r2SCAN+SOC run on La3IrPd2Sn3 (No. 189), Sn_i⁰, 27-atom cell finished: DOS within ~0.4 eV of EF = 0.330 states/eV per atom
PET-OMat-S (machine-learned potential) run on ScHfAu4 (No. 12) finished: bulk elastic modulus = 135 GPa
LDA (VWN) run on Rh2CoAl3 (P4/mmm), (110) surface, 8.3 Å film finished: DOS within ~0.2 eV of EF = 0.513 states/eV per atom, highest spin moment of any atom = 0.000 μB
PET-MAD-S 1.6 (machine-learned potential) run on Cd6S5Te (No. 5), (100) face, 12.6 Å film finished: surface energy per unit area = 0.45 J/m2